Computed values

| crystal | space group | theory | theoretical smallest direct gap [eV] |
|---|---|---|---|
| Sn3SiC4 | P-43m | PBE+D3 | 1.893 |